CsAg<sub>4</sub>Cd<sub>5</sub> (space group P4/nmm, no. 129) by r2SCAN+rVV10 => enthalpy of formation -0.02 eV per atom
Nb4MnGaSi2 (space group I4/mcm) by DFT (r2SCAN) => enthalpy of formation -0.53 eV per atom
CdSb<sub>2</sub>O<sub>6</sub> (space group P-31m, no. 162) by DFT (r2SCAN) => enthalpy of formation -1.54 eV per atom
Al3VO6 (space group Pna21) by DFT (r2SCAN) => enthalpy of formation -3.10 eV per atom
TlCaN (space group P4/nmm, no. 129) by DFT (r2SCAN) => enthalpy of formation -0.47 eV per atom
Cs2Pd9Pt4Rh2Te30 (space group P-31m) by r2SCAN+rVV10 => enthalpy of formation -0.43 eV per atom
YbPtGaAl (space group Pnma, no. 62) by DFT (r2SCAN) => enthalpy of formation -0.97 eV per atom
Ca3V12O29(BO3) (space group P1) by hybrid DFT (HSE06) => enthalpy of formation -2.60 eV per atom